When α-GeTe (R3m, #160) is calculated with vdW-DF-cx, the stiffness matrix element C33 is 51.3 GPa, the stiffness matrix element C44 is 40.1 GPa and the stiffness matrix element C66 is 42.3 GPa.
We ran AM05 on Li (Im-3m) and found that its stiffness matrix element C33 is 14.4 GPa.
When C15 MgCu2 is calculated with revPBE+D3, the stiffness matrix element C33 is 165 GPa, the stiffness matrix element C44 is 61.0 GPa and the stiffness matrix element C66 is 61.0 GPa. Measurements on it find a C44 of 42.3 GPa.
When cubic Rb (Im-3m, #229) is calculated with LAK, the stiffness matrix element C33 is 3.5 GPa, the stiffness matrix element C44 is 1.8 GPa and the stiffness matrix element C66 is 1.8 GPa. When it is measured, the C44 is 1.71 GPa (cubic, single crystal, 170 K).
We ran rev-vdW-DF2 on bcc Na and found that its stiffness matrix element C33 is 8.7 GPa.